Calculated properties

According to transition-state theory on HSE06-D3(BJ)//r2SCAN+rVV10, the reaction SiH2Cl2(g) → SiHCl2* + H* (dissociative adsorption) at the two atoms of one dimer (bare Ge and bare Ge) on clean (2×1)-reconstructed Si0.5Ge0.5(001) under −2.0% epitaxial strain, matched to Si (2.36 nm² cell) (remark: r2SCAN+rVV10 missed its lab check on barriers; one random arrangement of the alloy) has a log10 of the number of barrier crossings per second per free site from the gas at 1 Torr, 400 °C of 0.3, a log10 of the number of barrier crossings per second per free site from the gas at 1 Torr, 600 °C of 0.6, a log10 of the number of barrier crossings per second per free site from the gas at 1 Torr, 800 °C of 0.8, a log10 of the number of barrier crossings per second per free site from the gas at 1 Torr, 1000 °C of 1.0, a log10 of the rate constant in s⁻¹ from the adsorbed state at 400 °C of 7.5 and a log10 of the rate constant in s⁻¹ from the adsorbed state at 600 °C of 8.5. At the r2SCAN + Boltzmann transport level, fcc copper (110) surface with one adsorbed aluminum atom per cell (108 Å² surface cell) (remark: this method missed its lab check) shows a drift-momentum loss fraction 1 − p on electron scattering (specular = 0) of 0.344, a resistivity increase due to surface scattering times film thickness, per surface, for thick films, averaged over the direction of current flow of 4.52 μΩ cm nm, a surface-scattering contribution to the resistivity–thickness product per surface, thick-film limit, current along [1-10] of 3.60 μΩ cm nm, a surface-scattering contribution to the resistivity–thickness product per surface, thick-film limit, current along [001] of 5.45 μΩ cm nm, a σd (diffuse scattering, per defect) of 25.4 Å² and a Δ(ρt) relative to the clean surface, per defect per nm² of 3.34 μΩ cm nm. At the ωB97M-V//ωB97X-D3(BJ) level, the gas-phase ligand exchange Co(acac)2 + BH3 → CoH(acac) + BH2OC(CH3)(CHC(CH3)(O)) (acac: acetylacetonate) shows a transmission coefficient κ (Eckart tunneling, highest TS, 100 °C) of 1, a transmission coefficient κ (Eckart tunneling, highest TS, 200 °C) of 1, a transmission coefficient κ (Eckart tunneling, highest TS, 300 °C) of 1 and a transmission coefficient κ (Eckart tunneling, highest TS, 400 °C) of 1. According to DFT (PBEsol), copper at the Σ5 (210)[001] symmetric tilt grain boundary in bcc molybdenum (one solute atom per 0.89 nm²) (remark: only its sign in r2SCAN was checked against measurements) has a Rice-Wang change in work of separation per solute atom, solute at its most stable site on either fracture surface (negative if embrittling) of -0.74 eV. According to ωB97M-V//ωB97X-D3(BJ), the gas-phase abstraction WH2Cp2 + OH → WHCp2 + H2O (remark: this method missed its lab check on transition metals' reaction enthalpies; strong spin-orbit coupling is left out) has a ΔrH(298 K) of -186.9 kJ/mol, a reaction Gibbs energy ΔrG at 100 °C and 1 bar of -192.4 kJ/mol, a reaction Gibbs energy ΔrG at 200 °C and 1 bar of -193.6 kJ/mol, a reaction Gibbs energy ΔrG at 300 °C and 1 bar of -194.7 kJ/mol and a reaction Gibbs energy ΔrG at 400 °C and 1 bar of -195.6 kJ/mol. At the BEEF-vdW on rescaled rev-vdW-DF2 geometries level, aluminum replacing one silicon atom in the outermost layer of the (210) surface of TiSi terminated by silicon and titanium (axes b < c < a) (remark: the same calculation in rev-vdW-DF2 missed its lab check on pure metals) shows a substitutional energy of Al at the Si site (μ_Al and μ_Si from the pure solids) of 1.06 eV and an E_segr from a like site at 5.0 Å depth to this site (negative if exothermic) of 0.14 eV. According to r2SCAN+rVV10 with PBEsol's Born charges and ε∞, Al-doped rutile TiO2 with 2 Al replacing Ti and 1 O vacancy per 8 formula units (lowest arrangement found, (101) film strained 50% of the way to the lattice of SnO2, space group P1, the ideal rutile cell's axes, single domain at 0 K and fixed strain) (remark: this method missed its lab check; the cell is polar, so this may be a frozen ferroelectric's response; undoped rutile TiO2 comes out much too soft) has a lowest principal static k-value of 22.7, a middle principal value of the diagonalised static permittivity tensor of 32.7 and a max. principal static k-value of 88.4. At the HSE06 ΔSCF level, an O atom (bonded to 2 Al at 1.72 Å with an angle of 119°; 4.8 Å into the amorphous Al2O3 from the interface at the Ga face (0001) of GaN) in a stack of Al2O3 film on the GaN(0001) substrate (remark: atoms' shifts narrowly missed their lab check; one small model of the interface; the glass has partly ordered) shows an O 1s XPS peak shift towards higher binding energy from the average position inside the amorphous Al2O3 of -0.86 eV. According to rev-vdW-DF2//r2SCAN+rVV10, the reaction O-H* + AlCl3 → O-AlCl2* + HCl (first ligand exchange) on hydroxylated wurtzite ZnO(0001) surface with a bridging OH density of 5.6 nm⁻² (1.08 nm² cell) (remark: not checked against measurements; the polar slab has an unscreened field) has an E(separated products) − E(separated reactants) of -2.05 eV, an overall reaction energy at the best site found, separated reactants to separated products of -2.06 eV, a pre-desorption reaction energy, from separated reactants to adsorbed products of -2.51 eV and a desorption energy E_des (gaseous product) of 0.45 eV. According to unimolecular rate theory on ωB97M-V//PBE0-D3(BJ), gaseous Ru(EtCp)(dmpd) (10 Pa in 100 Pa of N2, dmpd: 2,4-dimethylpentadienyl) (remark: this method missed its lab check on main-group rates) has a log10(k_max / s⁻¹) for total one-step unimolecular decomposition at 100 °C, with k_max an upper bound of -28.8, a log10(k_max / s⁻¹) for total one-step unimolecular decomposition at 200 °C, with k_max an upper bound of -18.6, a log10(k_max / s⁻¹) for total one-step unimolecular decomposition at 300 °C, with k_max an upper bound of -11.9, a log10(k_max / s⁻¹) for total one-step unimolecular decomposition at 400 °C, with k_max an upper bound of -7.2 and a temperature giving an upper bound of 0.01 s⁻¹ on the total first-order rate constant for one-step unimolecular decomposition of 560 °C. According to ωB97M-V without VV10//ωB97X-D3(BJ), gaseous RuBr(CO)2 (name: bromodicarbonylruthenium) has a magnitude of the dipole moment of 2.57 D. According to r2SCAN meta-GGA, Rh_Si in β-silicon nitride (net spin 1 μB at charge -2 and 0 μB at charge -3, in a metastable form at charge -2) (remark: one charge is never the lowest (negative U); the spin is unsure; a lower electronic state was found; such values missed their lab check) has a Franck–Condon relaxation energy in charge state -2 after a vertical transition from charge state -3 of 1.69 eV and a Franck–Condon relaxation energy in charge state -3 after a vertical transition from charge state -2 of 1.26 eV. According to r2SCAN meta-GGA, an O atom (bonded to 1 In and 3 Zn; 3.71 Å from the defect) at an O vacancy (charge 0; the missing O was bonded to 2 In and 2 Zn; nearest metals In at 2.0 Å, In at 2.2 Å, Zn at 2.6 Å, Zn at 3.1 Å and In at 3.7 Å) in amorphous In-Ga-Zn-O (In:Ga:Zn = 2:1:2) (remark: such values missed their lab check; a learned potential made the glass; it may ionize in a larger cell) has an oxygen-17 quadrupolar coupling C_Q of 2.18 MHz and an asymmetry parameter of the nuclear quadrupole interaction of 0.81. According to ωB97X-D3(BJ), gaseous GeCl4(NMe3)⁻ (doublet, in loosely held pieces, anion of: tetrachloro(trimethylamine)germanium) has a zero-point energy of 3.458 eV. According to transition-state theory on rev-vdW-DF2//r2SCAN+rVV10, MoF6 adsorbed on tungsten (110) surface with an ordered (2×1) oxygen adlayer in three-fold hollows at half-monolayer coverage (1.13 nm² cell, gas at 10 Pa) (remark: not checked against measurements; includes a rearrangement of the surface) has a log10 θeq of the intact molecule at 250 °C, neglecting reactions of -1.9. At the RPBE level, epitaxial Ta strained to the in-plane lattice of Pt(110) (remark: the same calculation in r2SCAN+rVV10 missed its lab check on wetting; the program warned about an electronic state) shows an incremental formation energy per atom of layer 1 vs. unstrained bulk metal (negative values indicate wetting) of -0.66 eV, a film growth energy per atom for monolayer 2, referenced to the relaxed bulk metal of 0.38 eV, a film growth energy per atom for monolayer 3, referenced to the relaxed bulk metal of -0.08 eV, an areal energy cost of depositing the first monolayer from the bulk metal (negative if favorable) of -0.93 J m⁻², an Eb per atom at 1 ML vs. free atoms (positive = bound) of 8.13 eV and a burial energy per atom of the first monolayer, below the substrate's top layer of -1.36 eV.